(CH3)2NNH2(ads) on Mo(110) by RPBE//rev-vdW-DF2 (remark: the same calculation in rev-vdW-DF2 missed its lab check on binding energies) → harmonic Gibbs free energy of adsorption at 10 Pa and 200 °C 0.77 eV, harmonic Gibbs free energy of adsorption at 10 Pa and 300 °C 1.05 eV, harmonic Gibbs free energy of adsorption at 10 Pa and 400 °C 1.32 eV